First-principles data

cubic BAs (100) with a tetragonal MoSi2 (001) overlayer | r²SCAN+rVV10 with HSE06 band edges (remark: this method failed a lab check: a barrier's change between two metals on one substrate) | E_c − E_F at the interface 1.37 eV | E_F − E_v at the interface 0.38 eV
tetragonal Pb2ZrTiO6 (110) [perovskite (100)] with an orthorhombic PtSi (100) overlayer | r²SCAN+rVV10 with HSE06 band edges (remark: this method failed a lab check: a barrier's change between two metals on one substrate) | E_c − E_F at the interface 0.39 eV | E_F − E_v at the interface 2.72 eV
interface between TiN (001) and β-NaFeO2-type LiGaO2 (100) | r²SCAN+rVV10 with HSE06 band edges | E_c − E_F at the interface 0.94 eV
monoclinic Bi2In4S9 (100) with a cubic Au (100) overlayer | r²SCAN+rVV10 with HSE06 band edges (remark: this method failed a lab check: a barrier's change between two metals on one substrate) | E_c − E_F at the interface 0.35 eV
TiSb on AlGaAs2(001) | r²SCAN with HSE06 band edges (remark: this method failed its lab check) | E_c − E_F at the interface 0.84 eV | E_F − E_v at the interface 0.90 eV
cubic Bi4Ge3O12 (110) with a cubic TbZn (110) overlayer | r²SCAN+rVV10 with HSE06 band edges (remark: this method failed a lab check: a barrier's change between two metals on one substrate; 4f levels left out) | E_c − E_F at the interface 1.11 eV
CoAl(110) on LiAlO2(100) (γ-LiAlO2 structure) | r²SCAN+rVV10 with HSE06 band edges | E_c − E_F at the interface 2.97 eV
GaN (0001) covered by Ca2In | r²SCAN with HSE06 band edges (remark: this method failed its lab check) | E_c − E_F at the interface 0.95 eV | E_F − E_v at the interface 2.20 eV